Computed values

Crystal, System, Method, Remark, Result
reaction IrO(EtCp)* → IrO* + (EtCp)* on Ir(100), -, harmonic transition-state theory on optB88-vdW//rev-vdW-DF2, "the same calculation in rev-vdW-DF2 missed its lab check on barriers; an adsorbate's ring lies on the surface, and has nearly left its metal", log₁₀ of the forward rate constant k_f (s⁻¹) at 200 °C 10.2; log₁₀ of the forward rate constant k_f (s⁻¹) at 300 °C 10.8; log₁₀ of the forward rate constant k_f (s⁻¹) at 400 °C 11.3
"surface reaction CH₂NH_ads → CH₂N_ads + H_ads on CoSi₂(110), Co/Si termination", -, harmonic transition-state theory on r²SCAN+rVV10//rev-vdW-DF2, the same calculation in rev-vdW-DF2 missed its lab check on barriers, log₁₀ of the forward rate constant k_f (s⁻¹) at 200 °C 1.1; log₁₀ of the forward rate constant k_f (s⁻¹) at 300 °C 3.2; log₁₀ of the forward rate constant k_f (s⁻¹) at 400 °C 4.6; log10 of the backward rate constant in site⁻¹ s⁻¹ at 300 °C and unit coverages 4.8; log₁₀ of the surface reaction probability per collision from the gas phase at 300 °C 0.0
surface reaction HfNI₂(ads) + H(ads) → HfNI(ads) + HI(ads) on Hf/N-terminated HfN(100), -, harmonic transition-state theory on rev-vdW-DF2, "this method missed its lab check on barriers; close to its periodic image, so may depend on the cell's size; freeing the products takes more than this barrier; the path's real top is probably higher; only an estimate, as no saddle converged; a reactant or product has no intact minimum", "log10 k_fwd (s⁻¹ per site, unit coverages) at 200 °C -19.0; log10 k_fwd (s⁻¹ per site, unit coverages) at 300 °C -13.4; log10 k_fwd (s⁻¹ per site, unit coverages) at 400 °C -9.5"
the reaction Al(CH3)3F* → Al(CH3)3* + F* on Al-terminated D023-ZrAl3(110), -, harmonic transition-state theory on optB88-vdW//rev-vdW-DF2, the same calculation in rev-vdW-DF2 missed its lab check on barriers, log₁₀ of the forward rate constant k_f (s⁻¹) at 200 °C 1.2; log₁₀ of the forward rate constant k_f (s⁻¹) at 300 °C 3.1; log₁₀ of the forward rate constant k_f (s⁻¹) at 400 °C 4.5; log10 of the backward rate constant in site⁻¹ s⁻¹ at 300 °C and unit coverages 2.8
surface reaction SiCl₄_ad → SiCl₃_ad + Cl_ad on Si-terminated TaSi₂(10-12) in the presence of 17.7 coadsorbed Ta per nm², supercell area of 1.53 nm², harmonic transition-state theory on rev-vdW-DF2, "this method missed its lab check on clean surfaces' barriers; the surface itself rearranges; an adsorbed state may be short-lived; it may split as it lands; the layer has a lower arrangement that the search missed; the path may rise further; only an estimate, as no saddle converged; may be too fast, as any rise to the separated fragments isn't counted; further bonds break past the saddle", log₁₀ of the forward rate constant k_f (s⁻¹) at 200 °C 12.4; log₁₀ of the forward rate constant k_f (s⁻¹) at 300 °C 12.5; log₁₀ of the forward rate constant k_f (s⁻¹) at 400 °C 12.5
cyclo[CH₂CH₂CH₂CHCHCH]* → chd* + H* on Rh(100), "chd: 1,3-cyclohexadiene", harmonic transition-state theory on r²SCAN+rVV10//rev-vdW-DF2, the same calculation in rev-vdW-DF2 missed its lab check on barriers, log₁₀ of the forward rate constant k_f (s⁻¹) at 200 °C 11.4; log₁₀ of the forward rate constant k_f (s⁻¹) at 300 °C 11.7; log₁₀ of the forward rate constant k_f (s⁻¹) at 400 °C 11.9; log10 of the backward rate constant in site⁻¹ s⁻¹ at 300 °C and unit coverages 6.6
reaction Ti(N(CH3)2)2Cl2* → Ti(N(CH3)2)2Cl* + Cl* on Si-terminated C54-TiSi2(111) precovered with 7.3 CH3 per nm², supercell area of 1.36 nm², harmonic transition-state theory on RPBE//rev-vdW-DF2, "the surface itself rearranges; the layer rearranges into a lower form than its reference; an adsorbed state may be short-lived; the layer has a lower arrangement that the search missed; counts from the reactant's rearranged layer; the top may be too high, as its layer is in a higher form than the reactant's; may include a further rebuilding of the surface; may be too fast, as any rise to the separated fragments isn't counted; the reactant is unbound in this method, so this means little", log₁₀ of the forward rate constant k_f (s⁻¹) at 200 °C -16.2; log₁₀ of the forward rate constant k_f (s⁻¹) at 300 °C -11.4; log₁₀ of the forward rate constant k_f (s⁻¹) at 400 °C -8.1
reaction SiH2I2* → SiHI2* + H* on Si-terminated IrSi(011) (axes b < a < c) precovered with 4.4 PF3 per nm², supercell area of 1.57 nm², harmonic transition-state theory on rev-vdW-DF2, "this method missed its lab check on clean surfaces' barriers; the barrier may be too low, as DFT didn't follow the whole path", "log₁₀ of the forward rate constant k_f (s⁻¹) at 200 °C -2.0; log₁₀ of the forward rate constant k_f (s⁻¹) at 300 °C 0.4; log₁₀ of the forward rate constant k_f (s⁻¹) at 400 °C 2.2; log10(s_r) at 300 °C, with s_r the reactive sticking coefficient without blocking by the layer -13.7"
"on Ru(10-11), the step Ru(cyclo-CCHCHCHCH)(C₂H₅)(CO)₂(a) → Ru(C₂H₅)(CO)₂(a) + cyclo-CCHCHCHCH(a)", -, harmonic transition-state theory on rev-vdW-DF2, "this method missed its lab check on barriers; a ligand is bound by another atom than usual; an adsorbate's ring lies on the surface, and has nearly left its metal", log₁₀ of the forward rate constant k_f (s⁻¹) at 200 °C 5.0; log₁₀ of the forward rate constant k_f (s⁻¹) at 300 °C 6.6; log₁₀ of the forward rate constant k_f (s⁻¹) at 400 °C 7.8
"surface reaction CH₂CHCC_ads → CHCHCC_ads + H_ads on Ti₅Si₃(0001), Si/Ti termination", -, harmonic transition-state theory on r²SCAN+rVV10//rev-vdW-DF2, "the same calculation in rev-vdW-DF2 missed its lab check on barriers; run without spin, with rev-vdW-DF2's change with spin added; the program warned about an electronic state", log₁₀ of the forward rate constant k_f (s⁻¹) at 200 °C 2.4; log₁₀ of the forward rate constant k_f (s⁻¹) at 300 °C 4.2; log₁₀ of the forward rate constant k_f (s⁻¹) at 400 °C 5.5; log10 of the backward rate constant in site⁻¹ s⁻¹ at 300 °C and unit coverages -3.5
reaction Mo((CH3)3CN)2(N(CH3)2)2* → Mo(CH3C(CH2)(CH3)N)((CH3)3CN)(N(CH3)2)2* + H* on Si-terminated tetragonal MoSi2(112) precovered with 2.4 N(CH3)2 per nm², supercell area of 1.65 nm², harmonic transition-state theory on optB88-vdW//rev-vdW-DF2, "the same calculation in rev-vdW-DF2 missed its lab check on clean surfaces' barriers; the layer rearranges into a higher form than its reference, and a lower one may exist; may be too fast, as any rise to the separated fragments isn't counted", "log₁₀ of the forward rate constant k_f (s⁻¹) at 200 °C -6.3; log₁₀ of the forward rate constant k_f (s⁻¹) at 300 °C -3.1; log₁₀ of the forward rate constant k_f (s⁻¹) at 400 °C -0.9; log10(s_r) at 300 °C, with s_r the reactive sticking coefficient without blocking by the layer -6.3"
reaction TiF4* → TiF3* + F* on Al-terminated γ-TiAl(110) precovered with 17.5 Al per nm², supercell area of 1.37 nm², harmonic transition-state theory on RPBE//rev-vdW-DF2, "the saddle has no imaginary mode on a rigid slab; may be too fast, as any rise to the separated fragments isn't counted", log₁₀ of the forward rate constant k_f (s⁻¹) at 200 °C 7.9; log₁₀ of the forward rate constant k_f (s⁻¹) at 300 °C 8.9; log₁₀ of the forward rate constant k_f (s⁻¹) at 400 °C 9.6; log₁₀ of the surface reaction probability per collision from the gas phase at 300 °C -4.6
dissociation of adsorbed MoOF₄ into adsorbed MoF₄ and O on C₂H₅-precovered Mo(110) (3.6 C₂H₅ per nm²), supercell area of 1.12 nm², harmonic transition-state theory on optB88-vdW//rev-vdW-DF2, "the same calculation in rev-vdW-DF2 missed its lab check on clean surfaces' barriers; the layer rearranges into a higher form than its reference, and a lower one may exist; it may split as it lands; may be too fast, as any rise to the separated fragments isn't counted", log₁₀ of the forward rate constant k_f (s⁻¹) at 200 °C 10.8; log₁₀ of the forward rate constant k_f (s⁻¹) at 300 °C 11.2; log₁₀ of the forward rate constant k_f (s⁻¹) at 400 °C 11.4
the reaction CH3NC(CH2)NCH2* → CH3NC(CH2)N* + CH2* on Al/Cu-terminated θ-CuAl2(101), -, harmonic transition-state theory on rev-vdW-DF2, this method missed its lab check on barriers, log₁₀ of the forward rate constant k_f (s⁻¹) at 200 °C 0.5; log₁₀ of the forward rate constant k_f (s⁻¹) at 300 °C 2.8; log₁₀ of the forward rate constant k_f (s⁻¹) at 400 °C 4.5
reaction Ni(CH2CHCH2)(Cp)* → Ni(cyclo[CCHCHCHCH])(CH2CHCH2)* + H* on Al-terminated NiAl(100), -, harmonic transition-state theory on r²SCAN+rVV10//rev-vdW-DF2, the same calculation in rev-vdW-DF2 missed its lab check on barriers, log₁₀ of the forward rate constant k_f (s⁻¹) at 200 °C -0.8; log₁₀ of the forward rate constant k_f (s⁻¹) at 300 °C 1.7; log₁₀ of the forward rate constant k_f (s⁻¹) at 400 °C 3.4; log₁₀ of the surface reaction probability per collision from the gas phase at 300 °C 0.0
reaction Al(CH3CH(CH2)CH3)I* → Al(CH3CH(CH2)CH3)* + I* on Al/Cu-terminated η2-CuAl(001) (axes b < c < a), -, harmonic transition-state theory on optB88-vdW//rev-vdW-DF2, the same calculation in rev-vdW-DF2 missed its lab check on barriers, log₁₀ of the forward rate constant k_f (s⁻¹) at 200 °C 10.1; log₁₀ of the forward rate constant k_f (s⁻¹) at 300 °C 10.5; log₁₀ of the forward rate constant k_f (s⁻¹) at 400 °C 10.8; log10 of the backward rate constant in site⁻¹ s⁻¹ at 300 °C and unit coverages 9.7
the reaction Ru(dmbd)(CO)3* → Ru(CO)3* + dmbd* on Al-terminated RuAl(100) precovered with 1.2 dmbd per nm², "1.61 nm² cell, dmbd: 2,3-dimethylbutadiene", harmonic transition-state theory on rev-vdW-DF2, "this method missed its lab check on clean surfaces' barriers; may be too fast, as any rise to the separated fragments isn't counted", log₁₀ of the forward rate constant k_f (s⁻¹) at 200 °C 6.5; log₁₀ of the forward rate constant k_f (s⁻¹) at 300 °C 7.8; log₁₀ of the forward rate constant k_f (s⁻¹) at 400 °C 8.7
dissociation of CCHCHCHC* into CCHCCHC* and H* on the Si-terminated TiSi(210) surface (lattice parameters b < c < a), -, harmonic transition-state theory on rev-vdW-DF2, this method missed its lab check on barriers, log₁₀ of the forward rate constant k_f (s⁻¹) at 200 °C 2.8; log₁₀ of the forward rate constant k_f (s⁻¹) at 300 °C 4.6; log₁₀ of the forward rate constant k_f (s⁻¹) at 400 °C 5.9; log10 of the backward rate constant in site⁻¹ s⁻¹ at 300 °C and unit coverages 6.2
reaction SiH3N(CH3)2* → N(CH3)2* + SiH3* on Ni/Si-terminated NiSi(111) precovered with 3.5 N(CH3)2 per nm², supercell area of 1.16 nm², harmonic transition-state theory on optB88-vdW//rev-vdW-DF2, "the same calculation in rev-vdW-DF2 missed its lab check on clean surfaces' barriers; an adsorbed state may be short-lived; the barrier may be far too high, as the path may not begin at the reactant's lowest pose; the layer rearranges into a higher form than its reference, and a lower one may exist; getting through the layer probably has a higher barrier; may be too fast, as any rise to the separated fragments isn't counted", log₁₀ of the forward rate constant k_f (s⁻¹) at 200 °C -0.6; log₁₀ of the forward rate constant k_f (s⁻¹) at 300 °C 1.2; log₁₀ of the forward rate constant k_f (s⁻¹) at 400 °C 2.5
surface reaction Pt(CH₃)₂(CO)₂* + H* ⟶ Pt(CH₃)(CO)₂* + CH₄* on the Pt(111) slab, -, harmonic transition-state theory on r²SCAN+rVV10//rev-vdW-DF2, the same calculation in rev-vdW-DF2 missed its lab check on barriers, "log10 k_fwd (s⁻¹ per site, unit coverages) at 200 °C 4.0; log10 k_fwd (s⁻¹ per site, unit coverages) at 300 °C 5.7; log10 k_fwd (s⁻¹ per site, unit coverages) at 400 °C 6.9"
the reaction SiH4* → SiH3* + H* on Co/Si-terminated CoSi(100) precovered with 13.7 Si per nm², 1.17 nm² cell, harmonic transition-state theory on r²SCAN+rVV10//rev-vdW-DF2, the same calculation in rev-vdW-DF2 missed its lab check on clean surfaces' barriers; the slab's lower magnetic state isn't used, log₁₀ of the forward rate constant k_f (s⁻¹) at 200 °C 5.0; log₁₀ of the forward rate constant k_f (s⁻¹) at 300 °C 6.1; log₁₀ of the forward rate constant k_f (s⁻¹) at 400 °C 6.8; log10 of the backward rate constant in site⁻¹ s⁻¹ at 300 °C and unit coverages -2.2; log₁₀ of the surface reaction probability per collision from the gas phase at 300 °C -5.7
CH₄* → CH₃* + H* step on NiSi₂(111) with Si termination and 5.2 CH₃ per nm² preadsorbed, supercell area of 1.15 nm², harmonic transition-state theory on RPBE//rev-vdW-DF2, -, "log₁₀ of the forward rate constant k_f (s⁻¹) at 200 °C -11.3; log₁₀ of the forward rate constant k_f (s⁻¹) at 300 °C -7.6; log₁₀ of the forward rate constant k_f (s⁻¹) at 400 °C -5.0; log10 of the backward rate constant in site⁻¹ s⁻¹ at 300 °C and unit coverages -2.2; log10(s_r) at 300 °C, with s_r the reactive sticking coefficient without blocking by the layer -20.6"
the reaction Mo(NH)(PF3)2* → Mo(NH)(PF3)* + PF3* on Mo/N-terminated β-Mo2N(001), -, harmonic transition-state theory on RPBE//rev-vdW-DF2, "only an estimate, as no saddle converged", log₁₀ of the forward rate constant k_f (s⁻¹) at 200 °C 3.6; log₁₀ of the forward rate constant k_f (s⁻¹) at 300 °C 5.2; log₁₀ of the forward rate constant k_f (s⁻¹) at 400 °C 6.4; log10 of the backward rate constant in site⁻¹ s⁻¹ at 300 °C and unit coverages 7.3
reaction Hf(MeCp)* → Hf(cyclo[C(CH2)CHCHCHCH])* + H* on Si-terminated HfSi(210) (axes b < c < a), -, harmonic transition-state theory on r²SCAN+rVV10//rev-vdW-DF2, "the same calculation in rev-vdW-DF2 missed its lab check on barriers; the barrier may be too low, as DFT didn't follow the whole path", log₁₀ of the forward rate constant k_f (s⁻¹) at 200 °C 5.8; log₁₀ of the forward rate constant k_f (s⁻¹) at 300 °C 6.9; log₁₀ of the forward rate constant k_f (s⁻¹) at 400 °C 7.7; log10 of the backward rate constant in site⁻¹ s⁻¹ at 300 °C and unit coverages 6.8